DFT results

silver dicyanamide (Cmcm, orthorhombic), -1% [001] uniaxial strain by r²SCAN → total energy per atom referenced to zero strain 0.163 meV/atom, uniaxial stress (+ tensile, − compressive) -0.337 GPa